Calculated properties

## PbZnS2 in R3m, No. 160
PET-OMat-S (machine-learned potential) results
remark: without LO-TO splitting
ω_max(Γ): 292 1/cm

## TaGe2 in I4/mmm, No. 139, at a pressure of 3 GPa
PBEsol results
remark: without LO-TO splitting
ω_max(Γ): 235 1/cm